Simulation summary

formula  symmetry  method  remark  highest-frequency Γ mode without LO–TO splitting [cm^-1]
CaNiSi2O6  C2/c  r2SCAN+U  without LO-TO splitting  1047